DFT results

LDA run on RuSi2 [Fm-3m, no. 225], in the CoSi2 lattice finished: DOS within ~0.2 eV of EF = 0.592 states/eV per atom, mean Fermi speed = 6.445 10⁵ m/s